DFT results

## caesium (P6_3/mmc, no. 194)
r²SCAN results
mean Bader basin volume (Cs): 122.4 Å³

## Nb2TaTi6 (Ibam, no. 72)
r²SCAN results
field gradient Vzz (Ta): 14.3 ×10²¹ V/m²
field gradient's asymmetry (Ta): 0.96
quadrupole coupling size (Ta): 1099 MHz
highest NQR line (Ta): 212 MHz
field gradient Vzz (Nb): 5.40 ×10²¹ V/m²
field gradient's asymmetry (Nb): 0.57